Computed values

The In_Sn–N_O center in tetragonal rutile SnO₂ (energetically preferred configuration in each charge state) was studied in DD-r²SCAN (remark: the supercell may bias an open shell's anisotropy; not checked against measurements), where its algebraically smallest eigenvalue of Pij, the elastic dipole tensor, in the +3 charge state with EF at the valence-band edge (positive if the crystal expands) equals 4.1 eV, its intermediate principal double-force moment of the defect (elastic dipole, positive = expansive), charge +3, Fermi level at the top of the valence band equals 18.6 eV and its P1 in the +3 charge state for EF = Ev (elastic dipole principal values ordered P1 ≥ P2 ≥ P3, positive for dilatation of the crystal) equals 23.1 eV.

the reaction NHNH* → NHN* + H* on Ir(100) was studied in rev-vdW-DF2 (remark: this method missed its lab check), where its Ea from the adsorbed reactant equals 1.15 eV and its transition-state energy relative to the gas-phase reactant equals -2.11 eV.